Computed values

Crystal	Space group	System	Method	Remark	Result
monoclinic zirconium dioxide	-	Zn on the Zr site, spin-1/2 center with charge -1 and roughly C1 symmetry	r2SCAN on HSE06 geometries	this charge is never the stable one	total spin population on the O atoms 1.03 electrons; total spin population on the Zn atoms 0.01 electrons; total spin population on the Zr atoms -0.03 electrons
unmodified ($\bar{1}$11) face of monoclinic-phase HfO$_{2}$	-	etch step F2(g) → F (on 1 Hf) + F (on 2 Hf), with the surface's O-Hf and O-O formed, and Hf-O parted (F2 breaking its F-F bond), A = 1.31 nm² per surface cell	rev-vdW-DF2//r2SCAN+rVV10	not checked against measurements; other bonds change too	reaction energy relative to the separated reactants -3.18 eV
H interstitial near where Al$_{2}$SiO$_{5}$ meets the (0001) face of GaN	-	interface 1: amorphous Al$_{2}$SiO$_{5}$ on the (0001) Ga-terminated face of GaN, site 1.8 Å into the Al$_{2}$SiO$_{5}$, bonded to 1 O at q = +1, to 1 Si at q = -1	hybrid DFT (HSE06)	one site in one model; includes a wider rearrangement of the stack; the H stays a proton, with its electrons on the stack's own atoms; not converged with the cell's size; its depth differs with its charge; this method missed its lab check	effective electron correlation energy, U_eff, of the defect in charge state 0 -3.46 eV
sinoite (disilicon dinitride oxide)	-	Mn on the Si site, spin state with total moment 2 μB for defect charge +1 and 3 μB for defect charge 0	HISS + one-dimensional multiphonon theory with HSE06 coupling	such values missed their lab check badly, and real capture can be far faster	σ$_{p}$ (direct multiphonon, 300 K, q = 0) 1.3e-15 cm²
P in-diffusion at Ni/Si-terminated NiSi(111)	-	axis setting b < a < c, 1.3 P atoms nm⁻², from the most stable adsorption site to that in the 0–2.15 Å depth window	r2SCAN+rVV10 + harmonic transition-state theory on rescaled rev-vdW-DF2 geometries and vibrations	not checked against measurements; the saddle leads to a state with a displaced host atom	log10 k (k in s⁻¹) at 200 °C -26.4; log10 k (k in s⁻¹) at 300 °C -19.6; log10 k (k in s⁻¹) at 400 °C -14.8
clean β-Ga$_{2}$O$_{3}$(010) surface	-	C atom (bonded to 3 H and C; one of 2 alike) of intact adsorbed iPrOH, coverage 0.73 × 10¹⁴ cm⁻²	HSE06 ΔSCF on r2SCAN+rVV10 geometries	its lab check passed, but had no case like this; the surface is metastable, as it has a lower form	C 1s core-level binding energy (CLBE, from the surface's pre-adsorption vacuum level, aligned to one measured peak) 290.77 eV
layered hexagonal (held flat) ZnO with Co on 4.17% of the cation sites	-	stress-free, one quasi-random Zn46Co2O48 cell	r2SCAN+rVV10	-	average AIM (Bader) charge of Zn 1.31 e; average AIM (Bader) charge of Co 1.29 e; average AIM (Bader) charge of O -1.31 e
amorphous InGaZnO_x (In/Ga/Zn molar ratio 3/1/1)	-	In atom (with a share of the trapped electrons; neighbours O at 2.16, 2.17, 2.28 and 2.33 Å; nearest metal In at 2.86 Å; 1.6 Å from the defect) at an O vacancy with one H 2.8 Å away (charge -1; as H on metal; the missing O was bonded to 3 In; the metals nearest to the vacant site are In at 1.6 Å, In at 1.8 Å, In at 2.3 Å, In at 3.2 Å and Ga at 3.6 Å)	DFT (r2SCAN)	not checked against measurements; a learned potential made the glass; it may ionize in a larger cell; metals trap two of the electrons, and in HSE06 such forms are almost never as stable as charge +1; without the cell's charged background, about 0.2 eV higher per unit of positive charge; with the core hole its sign may differ	In 1s binding energy shift in the initial-state approximation, relative to the In mean in the pristine film 0.36 eV; initial-state In 1s core-level binding energy shift relative to the same atom in the defect-free structure 0.77 eV
ZrB2	P6/mmm	Ag on Zr's site, rich limits set by the pure elements or spontaneous vacancies, ignoring other compounds	RPBE on r2SCAN geometries	not checked against measurements; may not be converged with the cell's size	defect formation energy of dissolved Ag, Zr-rich chemical potentials, bulk Ag reference 5.72 eV; defect formation energy of dissolved Ag, B-rich chemical potentials, bulk Ag reference 2.73 eV
CH$_{3}$CH$_{2}$OH(ads) on O-precovered Mo(110) with an O areal density of 10.7 × 10^14 cm⁻²	-	lateral cell area: 1.12 nm²	rev-vdW-DF2	the layer has a lower arrangement that the search missed	Bader net charge Q$_{ads}$ 0.08 e; change in work function due to adsorption -1.05 eV; ω$_{max}$ of the adsorbate (harmonic) 3481 1/cm
SiO$_{2}$(101) (α-cristobalite, 4.9 single silanols/nm²)	-	gain peak (mostly the O-H stretch of OH bonded to Si) in the infrared difference spectrum (after less before, reacting groups only, field normal to the surface, 20 cm-1 line width) of the step O-SiMe3* + AlCl3 → O-AlCl2* + SiMe3Cl (earlier: SiMe3(NMe2) binds at O-H and loses NMe2 as HNMe2), A$_{cell}$ = 1.6 nm²	r2SCAN+rVV10	not checked against measurements; the product may have lower forms	IR intensity increase ΔI per cell, as one line of the same peak height 5.8 km/mol
isolated Bi adatom on Al(110)	-	-	DFT (PBEsol)	the same calculation in r2SCAN+rVV10 missed its lab check on metal adatoms	E$_{ads}$ (vs. isolated atom, negative = bound) -3.752 eV